DFT results

Calculations on CaMnSiO$_{4}$ (space group Pnma, #62) with r2SCAN+U shifted to the HSE06 gap yield a refractive index in the long-wavelength limit of 1.71, an ion-clamped dielectric constant of 2.92, an index of refraction n for 589 nm light of 1.73, a long-wavelength Δn of 0.016, an optical birefringence at 589 nm of 0.017 and a V$_{d}$ of 53. Experiment gives it a refractive index of 1.723 (glaucochroite, olivine type, at 589 nm, middle principal value, synthetic) and a size of the birefringence of 0.051 (glaucochroite, olivine type, at 589 nm, natural mineral).
Calculations on La$_{2}$(SO$_{4}$)$_{3}$ (lanthanum sulfate) (space group C2/c, #15) with r2SCAN shifted to the HSE06 gap yield a refractive index in the long-wavelength limit of 1.61, an ion-clamped dielectric constant of 2.60, an index of refraction n for 589 nm light of 1.62, a long-wavelength Δn of 0.024, an optical birefringence at 589 nm of 0.025 and a V$_{d}$ of 78.
Calculations on KYMnSe$_{3}$ (space group Cmcm, #63) with r2SCAN+rVV10 shifted to the HSE06 gap yield a refractive index in the long-wavelength limit of 2.30, an ion-clamped dielectric constant of 5.28, an index of refraction n for 589 nm light of 2.45, a long-wavelength Δn of 0.182, an optical birefringence at 589 nm of 0.262 and a V$_{d}$ of 10.
With r2SCAN+U+rVV10 shifted to the HSE06 gap, we obtain for Cs$_{2}$NaCrI$_{6}$ (space group P-3m1, #164) a refractive index in the long-wavelength limit of 2.04, an ion-clamped dielectric constant of 4.15, an index of refraction n for 589 nm light of 2.31, a long-wavelength Δn of 0.062, an optical birefringence at 589 nm of 0.192 and a direct absorption onset at α = 1 μm⁻¹ of 2.28 eV.